Computed values

crystal  space group  case  functional  magnetic moment [μB per atom]
Mn2STe  P21/m  -0.8% [001] uniaxial strain  PBE  0.00